Calculated properties

Calculations on PtSnO4 [Cmmm] (+0.75% (100) biaxial strain) with r²SCAN yield a longest distance from Pt to its first shell of neighbours of 2.029 Å and a strain normal to the (100) plane of -0.252 %.
Calculations on Al2PtNiCo3Ti3 [Cm] (-1.2% [010] uniaxial strain) with r²SCAN yield a longest distance from Pt to its first shell of neighbours of 3.132 Å and a mean transverse strain of 0.406 %.
With r²SCAN, we obtain for Pt6Sr2Si [C2/m] (+1.5% [100] uniaxial strain) a longest distance from Pt to its first shell of neighbours of 3.182 Å and a mean transverse strain of -0.463 %.
With r²SCAN, we obtain for Al6NiCoPt2 [Pm] (+4.5% (001) biaxial strain) a longest distance from Pt to its first shell of neighbours of 3.020 Å and a strain normal to the (001) plane of -3.074 %.